Calculations on W diffusion along the Σ11 (113)[1-10] symmetric tilt grain boundary in bcc Mo with GGA-PBEsol (remark: the same calculation in r2SCAN missed its lab check) yield a ΔE_sub of W relative to the most stable W state there of 0.00 eV and an energy of interstitial or interstitialcy W above the most favourable W configuration there of 1.19 eV.

With r2SCAN meta-GGA, we obtain for grain-boundary diffusion of W along the Σ11 (113)[11̄0] symmetric tilt boundary of fcc Ir (remark: this method missed its lab check) a ΔE_sub of W relative to the most stable W state there of 0.00 eV and a ΔE(W_Ir–V_Ir) vs. the lowest-energy W configuration there of 1.46 eV.

With r2SCAN meta-GGA, we obtain for interfacial diffusion of W at the Ru(0001)/TiN(111) coincidence interface with Ti-terminated TiN (matched at 16:13 surface cells, rotated by 13.9°, TiN strained by 0.3% and 0.3%) (remark: this method missed its lab check; an idealized interface) a ΔE_sub of W relative to the most stable W state there of 0.00 eV and a ΔE(W_Ru–V_Ru) vs. the lowest-energy W configuration there of 1.69 eV.